Computed values

With DFT-r2SCAN, we obtain for cubic Ir in Fm-3m (in uniaxial strain normal to (111), lateral lattice held) (remark: past the first instability in r2SCAN) a stiffness of the softest long-wavelength acoustic wave (at 9% tensile strain) of 99.6 GPa and a stiffness of the softest long-wavelength acoustic wave (at 15% tensile strain) of 29.6 GPa.
Calculations on an In atom (bonded to 6 O; 3.67 Å from the defect) at interstitial H (charge -1; as H on metal; nearest metals In at 1.9 Å, In at 2.0 Å, In at 2.8 Å, In at 2.8 Å and In at 3.3 Å) in am-In₂O₃ with DFT-r2SCAN (remark: not checked against measurements; a learned potential made the glass; usually not the lowest form at this charge; without the cell's charged background, about 0.2 eV higher per unit of positive charge; with the core hole its sign may differ) yield an initial-state In 1s binding-energy shift (relative to its element's mean in the defect-free film) of -0.46 eV and an initial-state In 1s binding-energy shift (relative to the same atom without the defect) of -0.08 eV.
Calculations on a freestanding (001)-oriented rutile TiO₂ (P42/mnm) film 5 cation layers thick (bare) with one-shot HSE06 on r2SCAN+rVV10 orbitals and geometries (remark: not checked against measurements; the k-mesh can miss a band edge) yield an ionisation energy (mean of both faces) of 6.84 eV.
Calculations on F on O's site next to interstitial H in alpha-quartz SiO2 in P3221 (charge 0) with DFT-r2SCAN yield a Bader charge of O (one atom 4.3 Å from the defect's centre) of -1.62 e, a Bader charge of O (mean over 2 atoms 4.4 Å from the defect's centre) of -1.61 e, a Bader charge of Si (one atom 4.6 Å from the defect's centre) of 3.23 e and a Bader charge of Si (one atom 4.9 Å from the defect's centre) of 3.23 e.
With transition-state theory on r2SCAN+rVV10, we obtain for the reaction CF3COOH → O2CCF3* + H* on amorphous Al2O3 with 7.2 OH per nm² (1.11 nm² cell, gas at 10 Pa) (remark: this method missed its lab check on sticking probabilities; one patch of a glass that a learned potential made; other bonds change too; the slab has a lower form; with estimated vibrations) a log10 of the prefactor of the reaction from the adsorbed state in s⁻¹ (250 °C) of 13.0 and a log10 of the rate constant of the reaction from the adsorbed state in s⁻¹ (250 °C) of 11.5.
With TASK on r2SCAN geometries, we obtain for diamond-structure Ge (Fd-3m) in which B replaces 1.85% of the atoms (N_B = 8.1×10²⁰ cm⁻³) (periodic array of neutral dopants, at the undoped r2SCAN lattice, no spin-orbit coupling, conduction band edge taken at L) (remark: not checked against measurements) a dopant scattering potential for holes (rms matrix element times cell volume, between states 0.64 Å⁻¹ apart and 0.47 eV from the band edge) of 8 eV Å³.
With DFT-r2SCAN, we obtain for an O atom (bonded to 2 In, 1 Ga and 1 Zn; 2.78 Å from the defect) at an O vacancy holding one H (charge +1; as H on metal; the missing O was bonded to 3 In and 1 Zn; nearest metals Zn at 1.8 Å, In at 2.2 Å, In at 2.3 Å, In at 2.5 Å and Zn at 3.0 Å) in am-InGaZnO₄ (remark: not checked against measurements; a learned potential made the glass; without the cell's charged background, about 0.2 eV higher per unit of positive charge; with the core hole its sign may differ) an initial-state O 1s binding-energy shift (relative to its element's mean in the defect-free film) of 0.20 eV and an initial-state O 1s binding-energy shift (relative to the same atom without the defect) of 0.13 eV.
Calculations on an O atom (bonded to 2 In and 2 Zn; 3.12 Å from the defect) at an O vacancy (charge 0; the missing O was bonded to 1 Ga and 2 Zn; nearest metals Ga at 1.6 Å, Zn at 1.7 Å, Zn at 1.7 Å, Zn at 3.0 Å and Zn at 3.2 Å) in amorphous In-Ga-Zn-O (In:Ga:Zn = 5:1:3) with HSE06 on r2SCAN geometries (remark: such values missed their lab check; a learned potential made the glass) yield a quadrupole coupling C_Q of ¹⁷O of 4.07 MHz.